Calculated properties

Crystal  Symmetry  Case  Theory  Remark  Result
gaseous VCl3(NHMe)⁻  -  triplet, anion of: trichloro(methylamido)vanadium  ωB97X-D3(BJ)  -  widest Cl–V–N angle 112 degrees
reaction of the F⁻ anion with MoO₂(OH)–OMoO₂OH (model compound for MoO₃) that cleaves the Mo–O linkage in water  -  3 additional explicit water molecules, 1 M etchant, pathway in which the metal first binds the incoming group  r2SCAN-D4/SMD//B3LYP-D4  this method missed its lab check; the change with temperature is unreliable; the vibrations don't confirm a saddle; the metal has fewer neighbors than in many solids, so may react far more easily than its film; the metal may hold too few waters; ωB97M-V's barriers on metals are below measured ones; forms with a further bridge, which can be much lower, were left out  decadic logarithm of the Eyring–Polanyi rate per bond in s⁻¹ at 80 °C with etchant at 1 mol dm⁻³ 9.7
m-HfO₂  -  oxygen divacancy (V_O–V_O), lowest-energy configuration for each charge state  DD-r2SCAN  the supercell may bias an open shell's anisotropy; not checked against measurements  lowest principal elastic dipole moment at charge +1 and EF = Ev (positive sign: defect expands the lattice) -5.8 eV; intermediate principal value of the force dipole tensor (elastic dipole, positive for dilation of the crystal) in the +1 charge state, EF at the valence band top -4.3 eV; P1 in the +1 charge state for EF = Ev (elastic dipole principal values ordered P1 ≥ P2 ≥ P3, positive for dilatation of the crystal) -0.6 eV
C  Fd-3m, no. 227  substitutional As (As_C), charge 0, spin 1/2, about C3v symmetry, nucleus: C with 4 C at 1.52 to 1.56 Å, 2.55 Å from the atom with the most spin, mean of 3 alike  r2SCAN on HSE06 geometries  the cell is far too small for this state; in a test radical the isotropic part was over 25% off the all-electron value  A_iso(¹³C) 33.9 MHz; dipolar ¹³C hyperfine coupling constant T (A∥ = a_iso + 2T) -0.25 MHz
pristine (111) facet of Cu  -  ordered monolayer of the alcohol C4H10O (R-OH → RO* + ½ H2, R = butyl), coverage 4.55 molecules nm⁻², 1 per surface cell  rev-vdW-DF2  -  number of tail bonds in the gauche conformation 0 per cell; mean number of surface anchoring bonds 3 per molecule; mean bond length between adsorbate O and surface Cu 2.04 Å
a-InGaZnO (In:Ga:Zn = 10:1:1)  -  Zn atom (bonded to 5 O at 1.90 to 2.46 Å), non-defective cell, melt-quench realization 1  HSE06 on r2SCAN geometries  such values missed their lab check; a learned potential made the glass; the sign means little, as η is near 1  QCC C_Q for Zn-67 22.3 MHz
hydroxylated monoclinic ZrO2(-111), with 4.5 bridging OH per nm²  -  tetrakis(dimethylamido)hafnium adsorbed on a full inhibitor layer of ethanol (bound by EtOH + OH* → C2H5O* + H2O; 4.5 per nm²), less one molecule per cell,, 1.33 nm² cell  ωB97M-V//r2SCAN+rVV10  not checked against measurements; includes a rearrangement of the surface  E_ads of the molecule (negative = bound) -1.29 eV
OH/fluorinated β-Ga₂O₃(010) (F_t 2.9 nm⁻², F_br 8.7 nm⁻²)  -  molecular adsorption, coverage 0.73 nm⁻²  RPBE-D3//r2SCAN+rVV10  not checked against measurements; the surface is metastable, as it has a lower form  E_ads (negative for stable adsorption) -1.09 eV